DFT results

Rb2NaRuBr6 in I4/m by r2SCAN+rVV10 (remark: the magnetic order is undecided) -> magnetization M 0.0 μB per atom